{"compound": "RhPb2", "space_group": "I4/mmm", "method": "anisotropic Eliashberg theory in PBEsol", "anisotropic Eliashberg T_c [K]": 7.6, "observed": "RhPb2 (C16, I4/mcm): superconducting temperature = 2.66 K"}